Within mBEEF, YZrPSe in R3m (remark: doubtful: it includes the strain energy of another functional's geometry) is found to have a ΔE_f of -1.63 eV/atom.
Within DFT (PBEsol), Ti2CSb in R-3m is found to have a ΔE_f of -0.74 eV/atom.
Co4Cu3 in R-3m was studied in DFT (PBEsol), where its ΔE_f equals 0.06 eV/atom.
MgY2Au in P4/mmm was studied in DFT (r2SCAN), where its ΔE_f equals -0.53 eV/atom.
Within PET-MAD-S 1.6 (machine-learned potential), ordered Cd0.2Hg0.8S in Cm is found to have a ΔE_f of -0.35 eV/atom.
Within SG4, Pt4CuAl3 in Fmmm (remark: doubtful: it includes the strain energy of another functional's geometry) is found to have a ΔE_f of -0.85 eV/atom.
A free-standing 2D crystal of ScHf3Te8 in C2/m (1 layer) was studied in HSE06+D3(BJ) (remark: doubtful: it includes the strain energy of another functional's geometry), where its ΔE_f equals -0.81 eV/atom.
CaMgCu2P2 in P-3m1 was studied in DFT (r2SCAN), where its ΔE_f equals -0.75 eV/atom.
Within rev-vdW-DF2, CoPtSe4 in C2/m is found to have a ΔE_f of -0.35 eV/atom.
Within SevenNet-0 (machine-learned potential), CaScCu2Ge2 in P-3m1 is found to have a ΔE_f of -0.61 eV/atom.
AlSbO4 in C2/m was studied in DFT (PBEsol), where its ΔE_f equals -2.10 eV/atom.
A sheet of MgMoO4 in C2/c (1 layer) was studied in rVV10, where its ΔE_f equals -2.40 eV/atom.